Simulation summary

ZrPd5Zn4 (P4/mmm, tetragonal), substitutional In impurity at the Zn site (site 2 of 2), on 1 of 16 sublattice sites
functional: GGA-PBEsol
N(E) within ~0.4 eV of EF: 0.446 states/eV per atom